wurtzite AlN in P63mc, Ca on Al's site next to Y on Al's site, charge +1, spin 1, about Cs symmetry; HSE06; total spin population on the Al atoms: -0.01 electrons; total spin population on the Ca atoms: 0.10 electrons; total spin population on the N atoms: 1.91 electrons; total spin population on the Y atoms: 0.00 electrons
alpha-Al2O3, defect pair of a gallium-on-aluminum substitution and copper in an interstitial position, charge +2, spin 1/2, about C1 symmetry; HSE06; total spin population on the Al atoms: -0.01 electrons; total spin population on the Cu atoms: 0.70 electrons; total spin population on the Ga atoms: 0.00 electrons; total spin population on the O atoms: 0.30 electrons